Calculated properties

When indium diffusing by the vacancy mechanism in titanium nitride (Ti2N) in P42/mnm, No. 136 (occupying the Ti lattice site, associated with a missing Ti atom) is calculated with RPBE on r²SCAN geometries (remark: not checked against measurements; activation energies built on it missed their lab check), the migration barrier E_m (∥ [001]) is 2.32 eV, the upper limit on the migration energy for diffusion in all three dimensions is 2.86 eV and the maximum saddle-point energy of the dopant-moving jumps, with the lowest dopant–vacancy pair as zero is 0.69 eV.
We ran r2SCAN on silver diffusing by the vacancy mechanism in RuTi intermetallic in Pm-3m, No. 221 (occupying the Ru lattice site, associated with a missing Ru atom) (remark: not checked against measurements; an upper bound; activation energies built on it missed their lab check) and found that its migration barrier in all three dimensions is 4.00 eV and its maximum saddle-point energy of the dopant-moving jumps, with the lowest dopant–vacancy pair as zero is 3.38 eV.
We ran r2SCAN on osmium diffusing by the vacancy mechanism in titanium aluminum nitride (Ti2AlN) in P63/mmc, No. 194 (occupying the Al lattice site, associated with a missing Al atom) (remark: not checked against measurements; activation energies built on it missed their lab check) and found that its migration barrier within the (001) plane is 1.15 eV and its maximum saddle-point energy of the dopant-moving jumps, with the lowest dopant–vacancy pair as zero is 1.15 eV.
We ran RPBE on r²SCAN geometries on Ta_i migration in hafnium carbide (HfC) in Fm-3m, No. 225 (remark: not checked against measurements) and found that its migration barrier in all three dimensions is 1.61 eV and its highest saddle-point energy along the Ta diffusion path relative to bulk Ta is 11.06 eV.
We ran optB86b-vdW on r²SCAN geometries on ruthenium diffusing by the vacancy mechanism in nickel silicide (Ni2Si) in Pnma, No. 62 (substitutional on the Ni site, paired with a Ni vacancy, b < a < c setting) (remark: not checked against measurements; activation energies built on it missed their lab check) and found that its migration barrier E_m (∥ [010]) is 1.44 eV, its upper bound on E_m for in-plane migration in (100) is 2.21 eV, its upper limit on the migration energy for diffusion in all three dimensions is 2.54 eV and its maximum saddle-point energy of the dopant-moving jumps, with the lowest dopant–vacancy pair as zero is 1.44 eV.
We ran PBEsol on r²SCAN geometries on calcium diffusing by the vacancy mechanism in titanium boride (TiB2) in P6/mmm, No. 191 (occupying the Ti lattice site, associated with a missing Ti atom) (remark: not checked against measurements; activation energies built on it missed their lab check) and found that its migration barrier within the (001) plane is 5.93 eV, its upper limit on the migration energy for diffusion in all three dimensions is 9.26 eV and its maximum saddle-point energy of the dopant-moving jumps, with the lowest dopant–vacancy pair as zero is 3.58 eV.
When iridium diffusing by the vacancy mechanism in titanium nitride (TiN) in Fm-3m, No. 225 (occupying the Ti lattice site, associated with a missing Ti atom) is calculated with PBEsol on r²SCAN geometries (remark: not checked against measurements; activation energies built on it missed their lab check), the migration barrier in all three dimensions is 3.86 eV and the maximum saddle-point energy of the dopant-moving jumps, with the lowest dopant–vacancy pair as zero is 2.15 eV.
We ran RPBE on r²SCAN geometries on lanthanum diffusing by the vacancy mechanism in Hf in P63/mmc, No. 194 (occupying the Hf lattice site, associated with a missing Hf atom) (remark: not checked against measurements) and found that its migration barrier in all three dimensions is 1.14 eV, its maximum saddle-point energy of the dopant-moving jumps, with the lowest dopant–vacancy pair as zero is 0.08 eV and its E_b(solute–vacancy), with E_b > 0 for attraction is 0.50 eV.
When diffusion of the pair of substitutional As and a vacancy on Si sites along the coherent interface of C54 TiSi2(001) with O-terminated α-quartz SiO2(0001) (matched at 1:1 surface cells, rotated by 0.1°, SiO2 strained by -2.9% and -3.4%, with a the shortest axis and c the longest) is calculated with r2SCAN (remark: this method missed its lab check; an idealized interface), the ΔE_m ([110]) is 1.67 eV, the in-plane hopping barrier perpendicular to [110] is 1.67 eV, the lowest-direction migration energy relative to bulk is 0.97 eV and the migration barrier in the easiest direction minus the bulk's, plus the segregation energy is -1.43 eV.
We ran optB86b-vdW on r²SCAN geometries on Au_i migration in nickel silicide (NiSi2) in Fm-3m, No. 225 (remark: not checked against measurements) and found that its migration barrier in all three dimensions is 1.64 eV and its highest saddle-point energy along the Au diffusion path relative to bulk Au is 4.91 eV.
When diffusion of the pair of substitutional S and a vacancy on Ni sites along the coincidence interface of NiAl(110) with Si-terminated 3C-SiC(111) (10:14 coincidence cell, rotation angle 10.9°, SiC strained by 1.4% and -0.6%) is calculated with PBEsol (remark: the same calculation in r2SCAN missed its lab check; an idealized interface), the ΔE_m ([001]) is 3.42 eV, the ΔE_m ([1-10]) is 3.42 eV, the lowest-direction migration energy relative to bulk is 0.72 eV and the migration barrier in the easiest direction minus the bulk's, plus the segregation energy is -1.52 eV.
When Li migration by the interstitial mechanism in TiSi in Pnma (axes b < c < a) is calculated with r2SCAN (remark: not checked against measurements), the migration barrier E_m (∥ [010]) is 1.65 eV, the migration barrier in all three dimensions is 2.10 eV and the highest saddle-point energy along the Li diffusion path relative to bulk Li is 4.42 eV.
We ran r2SCAN on Se migration by the vacancy mechanism in zinc-blende GaAs in F-43m (path: the lowest for long-range travel, on As's site, paired with a vacancy of As, charge +2) (remark: the pair may not be bound) and found that its migration energy barrier is 2.27 eV.
When diffusion of the pair of substitutional B and a vacancy on Si sites along the (113) twin boundary in C54 TiSi2 (with a the shortest axis and c the longest) is calculated with r2SCAN (remark: not checked against measurements), the ΔE_m ([1-10]) is 1.51 eV, the in-plane hopping barrier perpendicular to [1-10] is 1.51 eV, the lowest-direction migration energy relative to bulk is 0.54 eV and the migration barrier in the easiest direction minus the bulk's, plus the segregation energy is -2.39 eV.
We ran RPBE on diffusion of the F interstitial or interstitialcy along the (10-12) twin boundary in WC-type TaN (remark: not checked against measurements; may depend on the cell's width) and found that its ΔE_m ([10-1-1]) is 3.48 eV, its lowest-direction migration energy relative to bulk is -1.73 eV and its migration barrier in the easiest direction minus the bulk's, plus the segregation energy is -4.90 eV.
When Os migration by the interstitial mechanism in WN in Pm-3m is calculated with optB86b-vdW on r²SCAN geometries (remark: not checked against measurements; a lower, disordered structure isn't counted; a lower resting form isn't counted; a lower path may be missing), the migration barrier in all three dimensions is 5.05 eV, the highest saddle-point energy along the Os diffusion path relative to bulk Os is 7.24 eV and the direct interstitial hopping barrier (no intermediate substitutional configuration) is 7.37 eV.
We ran r2SCAN on In migration by the interstitial mechanism in RhSi in Pnma (axes b < a < c) (remark: not checked against measurements) and found that its migration barrier E_m (∥ [010]) is 2.06 eV, its migration barrier in all three dimensions is 2.17 eV and its highest saddle-point energy along the In diffusion path relative to bulk In is 5.66 eV.
We ran RPBE on r²SCAN geometries on Ge migration by the interstitial mechanism in IrSi in Pnma (axes b < a < c) (remark: not checked against measurements; a lower, disordered structure isn't counted) and found that its migration barrier E_m (∥ [010]) is 0.98 eV, its migration barrier within the (100) plane is 1.45 eV, its migration barrier in all three dimensions is 1.55 eV, its highest saddle-point energy along the Ge diffusion path relative to bulk Ge is 3.31 eV, its E_int − E_min, with E_int for the true interstitial and E_min for the lowest-energy form, on a host site is 0.60 eV and its direct interstitial hopping barrier (no intermediate substitutional configuration) is 1.10 eV.
We ran optB86b-vdW on r²SCAN geometries on Rh migration by the interstitial mechanism in WSi2 in I4/mmm (remark: not checked against measurements) and found that its migration barrier within the (001) plane is 3.41 eV and its upper limit on the migration energy for diffusion in all three dimensions is 3.67 eV.
We ran PBEsol on r²SCAN geometries on Au migration by the vacancy mechanism in ZrSi2 in Cmcm (on Si's site, paired with a vacancy of Si, axes c < a < b) (remark: not checked against measurements; activation energies built on it missed their lab check) and found that its migration barrier E_m (∥ [100]) is 1.40 eV, its upper bound on E_m for in-plane migration in (010) is 1.40 eV, its upper limit on the migration energy for diffusion in all three dimensions is 2.36 eV and its maximum saddle-point energy of the dopant-moving jumps, with the lowest dopant–vacancy pair as zero is 1.40 eV.
We ran r2SCAN on rhodium diffusing by the vacancy mechanism in tantalum aluminum carbide (Ta2AlC) in P63/mmc, No. 194 (occupying the Al lattice site, associated with a missing Al atom) (remark: not checked against measurements; activation energies built on it missed their lab check) and found that its migration barrier within the (001) plane is 0.83 eV and its maximum saddle-point energy of the dopant-moving jumps, with the lowest dopant–vacancy pair as zero is 0.83 eV.
We ran optB86b-vdW on r²SCAN geometries on iridium diffusing by the vacancy mechanism in tantalum carbide (TaC) in Fm-3m, No. 225 (occupying the C lattice site, associated with a missing C atom) (remark: not checked against measurements; activation energies built on it missed their lab check) and found that its migration barrier in all three dimensions is 3.03 eV and its maximum saddle-point energy of the dopant-moving jumps, with the lowest dopant–vacancy pair as zero is 2.20 eV.
We ran r2SCAN on chromium diffusing by the vacancy mechanism in Os in P63/mmc, No. 194 (occupying the Os lattice site, associated with a missing Os atom) (remark: not checked against measurements) and found that its migration barrier within the (001) plane is 3.01 eV, its upper limit on the migration energy for diffusion in all three dimensions is 3.04 eV, its maximum saddle-point energy of the dopant-moving jumps, with the lowest dopant–vacancy pair as zero is 1.70 eV and its E_b(solute–vacancy), with E_b > 0 for attraction is -0.03 eV.
We ran RPBE on diffusion of the pair of substitutional Co and a vacancy on Al sites in bulk CsCl-type RhAl (remark: not checked against measurements) and found that its activation energy for migration is 2.38 eV.